Computed values

Crystal	Space group	Case	Method	Remark	Result
Cu2O(100) with 5.6 bridging OH per nm² (a model of copper's native oxide)	-	reaction [C4H9S]* + Ru(EtCp)2 → EtCp* + [C4H9S]Ru(EtCp) (Ru(EtCp)2 = bis(ethylcyclopentadienyl)ruthenium) at a full inhibitor layer of butanethiol (bound by BuSH + OH* → C4H9S* + H2O; 5.6 per nm²), less one molecule per cell,, 1.43 nm² cell	r2SCAN+rVV10	not checked against measurements; a structure isn't fully relaxed; a surface atom is drawn up, over an unknown barrier; from a constrained structure, not a true saddle	transition-state energy referenced to the reactants at infinite separation 4.28 eV; transition-state energy relative to the adsorbed state 4.99 eV
4H-SiC	-	F_C, 4H, hexagonal carbon site, +3 charge state, defect density 1e20 cm⁻³, electron-phonon scattering neglected, isotropic average	r2SCAN + T-matrix and Boltzmann transport	this method missed its lab check on dopants that give free carriers; the defect's scattering is probably a little low; rough, as a distortion around the defect is nearly unstable	reduction in lattice thermal conductivity at 300 K 58 %; Δ(1/κ) at 300 K 3.2 m K/kW
1L-SnTe in the SnS-type phase	-	+4% zigzag strain, transverse lattice parameter fixed, optimized from a polar starting geometry	DFT (PBEsol)	not checked against measurements; it has no polar well	lattice parameter in the armchair direction 4.473 angstrom; zigzag lattice parameter a_zz 4.652 angstrom; thickness d (outermost atomic plane to outermost atomic plane) 3.09 angstrom; metal off-centring along the armchair axis 0.064 angstrom; σ_armchair (2D, tension positive) 0.88 N/m; σ_zigzag (2D, tension positive) 1.72 N/m
the gas-phase reaction Ir(EtCp)(chd) → Ir(cyclo[C(CH2)CHCHCHCH])(chd) + CH3	-	chd: 1,3-cyclohexadiene	rev-vdW-DF2//PBE0-D3(BJ)	not checked against measurements	ΔH_298K of reaction 318.3 kJ mol⁻¹
β-Si3N4(0001) with 6.0 NH2 and 6.0 NH per nm²	-	C atom (in C2H7GaN; bonded to 2 H, C and Ga) of the adsorbed product of the step N-GaEt2* + NH3 → N-GaEt(NH2)* + C2H6 (earlier: GaEt3 binds at N-H and loses Et as C2H6), coverage 0.67 per nm²	PBEsol ΔSCF on r2SCAN+rVV10 geometries	not checked against measurements; the product may have lower forms	core-level C 1s binding-energy shift (relative to C bonded to 2 H, C and Ga in gaseous GaEt3) -1.54 eV
single N-for-O substitution in amorphous-phase In2O3	-	O site, d(O–In) = 2.09, 2.14, 2.21, 2.27 Å in the pristine structure	DD-PBE0	a learned potential made the glass; not checked against measurements, and a related check on crystals missed; a single hole may be bound too weakly; one site in one model	U_eff -0.79 eV
single Os vacancy on Al-terminated OsAl(100) (CsCl type)	-	non-reconstructed surface, lowest-γ termination	PBEsol + transition-state theory with r2SCAN vibrations	the same calculation in r2SCAN missed its lab check on pure metals' adatoms	log10 of the defect diffusion coefficient in cm²/s at 300 °C -24.7; log10 of the surface-layer thickness–diffusivity product for mass transport (δD, cm^3 s^-1), 100 °C, at exact stoichiometry -56.8; log10 of the surface-layer thickness–diffusivity product for mass transport (δD, cm^3 s^-1), 300 °C, at exact stoichiometry -39.7; log10 of the surface-layer thickness–diffusivity product for mass transport (δD, cm^3 s^-1), 400 °C, at exact stoichiometry -34.9
the reaction CCHCHCHCC* → CCHCCHCC* + H* on Ru(10-15)	-	-	RPBE//rev-vdW-DF2	not checked against measurements	reaction energy at infinite separation of the adsorbed species 0.67 eV
H(ads) on Mo(110) predosed with N to 8.0 atoms per nm²	-	in-plane cell area 1.12 nm²	rev-vdW-DF2	this method missed its lab check on clean surfaces	formation energy referenced to gas-phase H2 -0.31 eV; adsorption energy difference from the bare surface (positive if weaker) 0.39 eV
gas-phase dissociative ionization e⁻ + SbH(NHMe)2 → SbH(NHMe)⁺ + NHMe + 2 e⁻	-	-	r2SCAN-D4//ωB97X-D3(BJ)	not checked against measurements	reaction threshold energy from thermochemistry at 0 K 9.18 eV
SiCl3 on Si-terminated Mo5Si3(110)	-	-	r2SCAN+rVV10//rev-vdW-DF2	the same calculation in rev-vdW-DF2 missed its lab check; some starts fell apart, so it may be short-lived	ΔE_form with HCl, SiH4 and H2 gases as the energy reference -3.62 eV
amorphous ternary oxide containing indium and gallium in a mole ratio of 3 to 1	-	O atom (bonded to 2 In and 1 Ga; 3.00 Å from the defect) at an O vacancy holding one H (charge -1; as H on metal; the missing O was bonded to 4 In; nearest metals Ga at 1.6 Å, In at 2.2 Å, In at 2.3 Å, In at 2.6 Å and In at 3.7 Å)	DFT (r2SCAN)	such values missed their lab check; a learned potential made the glass; it may ionize in a larger cell; metals trap two of the electrons, and in HSE06 such forms are almost never as stable as charge +1	oxygen-17 quadrupolar coupling C_Q 3.90 MHz; EFG asymmetry parameter η 0.40
gaseous VMe4⁻	-	triplet, anion of: tetramethylvanadium	ωB97X-D3(BJ)	-	zero-point vibrational energy (ZPVE) 3.685 eV
gas-phase dissociative electron attachment e⁻ + Al(iBu)3 → Al(iBu)2 + iBu⁻	-	-	B2GP-PLYP-D3(BJ)//ωB97X-D3(BJ)	not checked against measurements	reaction threshold energy from thermochemistry at 0 K 3.35 eV
gas-phase electron-impact dissociative ionization e + La(OH)2 → La(OH)⁺ + OH + 2e	-	-	B2GP-PLYP-D3(BJ)//ωB97X-D3(BJ)	not checked against measurements	reaction threshold energy from thermochemistry at 0 K 10.62 eV
Ir	Fm-3m, cubic	close-packed B-type step (triangular microfacet) on the (111) surface, no reconstruction, monolayer-high, from the (331) vicinal surface with 5.5 Å wide terraces	DFT (PBEsol)	the same calculation in r2SCAN+rVV10 missed its lab check	E_step per period along the step 686 meV; formation energy per unit length of step edge 252.9 meV/Å
polar orthorhombic (Pca21) HfO2 with Zr on 50% of the cation sites, with the dopants filling adjacent cation planes in turn, normal to the polar phase's c axis	-	stress-free, Hf16Zr16O64 cell, single domain, axis 1 the long one and 3 along the polarization as counted from fluorite	r2SCAN+rVV10	-	e33^clamped-ion 0.64 C m⁻²; ion-relaxation contribution to e33 -2.15 C m⁻²; clamped-ion elastic stiffness constant c33 439 GPa
MgF2(110)	-	reaction Mg* + 2 F* + Hacac(g) → Mg vacancy + MgF(acac)(g) + HF(g) at a top Mg atom (originally bonded to 5 F), 1.58 nm² cell	ωB97M-V//r2SCAN+rVV10	r2SCAN+rVV10 missed its lab check on which materials etch	overall reaction energy per removed atom 5.05 eV
am-InGaZnO4	-	O atom (bonded to 2 In and 2 Ga; 2.45 Å from the defect) at interstitial H (charge -1; as H on metal; nearest metals In at 1.8 Å, In at 1.8 Å, Ga at 2.7 Å, Ga at 3.1 Å and In at 3.2 Å)	HSE06 on r2SCAN geometries	such values missed their lab check; a learned potential made the glass; usually not the lowest form at this charge	oxygen-17 quadrupolar coupling C_Q 1.89 MHz
gaseous Fe(CO)(NO)⁺	-	triplet, cation of: carbonyl(nitrosyl)iron	r2SCAN-D4//ωB97X-D3(BJ)	a ground state's spin is unsure	ΔE_el(triplet → quintet) 0.51 eV
amorphous SiO2 with 4.1 OH per 100 Å² of surface	-	HfCl4 adsorbed on a full inhibitor layer of methanesulfonic acid (bound by MeSO3H + OH* → CH3SO3* + H2O; 3.4 per nm²), less one molecule per cell,, A = 1.45 nm² per cell	transition-state theory on optB88-vdW//r2SCAN+rVV10	not checked against measurements; one patch of a glass that a learned potential made; the slab has a lower form; with estimated vibrations	Arrhenius desorption activation energy of the intact molecule at 250 °C 1.15 eV; log10 k_des (k_des in s⁻¹) for desorption of the intact molecule at 150 °C 4.1; log10 k_des (k_des in s⁻¹) for desorption of the intact molecule at 250 °C 6.8; log10 k_des (k_des in s⁻¹) for desorption of the intact molecule at 350 °C 8.6
5-layer stack of BN in Ab Bc Ca Ab Ba stacking	-	site order: bottom to top, uppercase = anion	HSE06 on r2SCAN+rVV10 geometries	not checked against measurements	vacuum-aligned CBM at M (top-side vacuum reference) -0.997 eV; layer 1 character of the conduction-band minimum (bottom layer = 1) 2 %; layer 2 character of the conduction-band minimum (bottom layer = 1) 8 %; layer 3 character of the conduction-band minimum (bottom layer = 1) 24 %; layer 4 character of the conduction-band minimum (bottom layer = 1) 43 %; layer 5 character of the conduction-band minimum (bottom layer = 1) 23 %
a-In-Zn-O (In:Zn = 1:1) containing an O_i defect	-	at a site where it rests at charge 0 as a peroxide ion, with O bonded to In at 2.19 Å, In at 2.23 Å, In at 2.30 Å, and O bonded to Zn at 1.99 Å, In at 2.27 Å	DFT (r2SCAN)	a learned potential made the glass; not checked against measurements, and a related check on crystals missed; the RPA puts such levels lower in energy; one site in one model; includes a lasting rearrangement of the glass	(0/2-) CTL below the CBM 0.60 eV
the aqueous cleavage of the Si-N bond of Si(NHSiH3)3-NH2 (a cluster model of silicon nitride) by H2O2 (keeping its O-O bond)	-	3 further explicit waters, etchant at 1 mol/L, associative path	ωB97M-V/C-PCM//B3LYP-D4	this method missed its lab check	Gibbs free energy of the reactant complex relative to the separated reactants at 25 °C 26.6 kJ mol⁻¹; Gibbs free energy of the first transition state (Si-O bond formation) relative to the separated reactants at 25 °C 60.1 kJ mol⁻¹; ΔG of the adduct intermediate with respect to the separate reactants at 25 °C 17.5 kJ mol⁻¹; ΔG(isolated reactants → transition state 2) for cleavage of the Si–N bond at 25 °C 14.5 kJ mol⁻¹; ΔG of the product complex vs. separated reactants (25 °C) -22.6 kJ mol⁻¹